compound	space group	method	result
GeHgS4Sr	Ama2, #40	r2SCAN+rVV10	quadrupole coupling size (Ge) 16.7 MHz; highest NQR line (Ge) 2.65 MHz
NaCl·H2O	Pmma, #51	r2SCAN+rVV10 shifted to the HSE06 gap	refractive index at long wavelengths 1.52; electronic permittivity 2.32; refractive index at 589 nm 1.54; birefringence at long wavelengths 0.057; birefringence at 589 nm 0.060; Abbe number 55
KLaSe4Sn	P2_1, #4	r2SCAN+rVV10	energy of formation -1.39 eV/atom
C8H4F6N4Zn	P6_4, #172	hybrid DFT (HSE06)	calculated least direct gap 5.78 eV; calculated band gap with spin-orbit coupling 5.70 eV